Computed values

Interstitial Fe in Nb4O5 (P42/nmc) was studied in DFT-r2SCAN, where its volume that one added Fe atom takes up equals 10.9 Å³ and its change of the cell's net moment with one Fe atom added equals 2.05 μB.
Within the study of a defect (r2SCAN, against HSE06's band edges, with one trapped carrier's self-interaction removed), interstitial H in tetragonal BaO2 (I4/mmm) is found to have a defect's formation energy in mid-gap, under the growth that favours it of 0.91 eV.
Within DFT-r2SCAN, Hg4SeS3 (P-43m) is found to have a density of 7.55 g/cm³, an energy above competing phases of 28 meV/atom, a cohesive energy of 1.87 eV/atom and a states at Fermi level of 0.00 per eV per atom.
Within G0W0@r2SCAN (with r2SCAN's spin-orbit coupling added), Au3K7O2 (I4/mmm) is found to have a computed least direct gap by G0W0 with spin-orbit coupling of 1.86 eV and a computed excess of the least direct gap over the band gap by G0W0 with spin-orbit coupling of 0.05 eV.